Calculated properties

r2SCAN meta-GGA predicts that La3Zn4In2 in #12 has a number of 5d electrons per lanthanum atom in filled states of 2.5, a band center ε_5d − EF of occupied La states of -1.83 eV, a number of 4f electrons per lanthanum atom in filled states of 0.1, a band center ε_4f − EF of occupied La states of -1.17 eV, a number of 3d electrons per zinc atom in filled states of 9.9 and a band center ε_3d − EF of occupied Zn states of -7.24 eV.
r2SCAN meta-GGA gives Sm5Ru2 in #15 a number of 5d electrons per samarium atom in filled states of 2.1, a band center ε_5d − EF of occupied Sm states of -1.72 eV, a number of 4d electrons per ruthenium atom in filled states of 7.5 and a band center ε_4d − EF of occupied Ru states of -1.98 eV.